Simulation summary

- ordered SiTe0.5S1.5 in C2, temperature: 300: r2SCAN+rVV10 lattice contribution to the thermal conductivity at room temperature, maximized over direction (Boltzmann equation, r2SCAN functional) 10.63 W/mK, average lattice thermal conductivity κ_L at room temperature without isotope scattering (Boltzmann transport equation, r2SCAN) 8.42 W/mK, r2SCAN BTE 4ph share of heat-carrying phonon scattering at room temperature 7.8 %, phonon MFP at 50% of cumulative κ_L at room temperature from the Boltzmann transport equation with r2SCAN 59.3 nm, κ_ph,a (300 K, r2SCAN BTE) 7.39 W/mK, κ_L along b at room temperature (r2SCAN, phonon BTE) 6.62 W/mK
- NaGa3N3H in R3m: r2SCAN lattice contribution to the thermal conductivity at room temperature, maximized over direction (Boltzmann equation, r2SCAN functional) 47.33 W/mK
- BaCu2SnTe4 in P3121, temperature: 300: r2SCAN+rVV10 lattice contribution to the thermal conductivity at room temperature, maximized over direction (Boltzmann equation, r2SCAN functional) 0.76 W/mK, average lattice thermal conductivity κ_L at room temperature without isotope scattering (Boltzmann transport equation, r2SCAN) 0.73 W/mK, r2SCAN BTE 4ph share of heat-carrying phonon scattering at room temperature 11.7 %, phonon MFP at 50% of cumulative κ_L at room temperature from the Boltzmann transport equation with r2SCAN 39.3 nm, κ_ph,a (300 K, r2SCAN BTE) 0.70 W/mK, κ_L along b at room temperature (r2SCAN, phonon BTE) 0.70 W/mK
- Cu2CdGeTeSe3 in Cm: r2SCAN+rVV10 lattice contribution to the thermal conductivity at room temperature, maximized over direction (Boltzmann equation, r2SCAN functional) 4.03 W/mK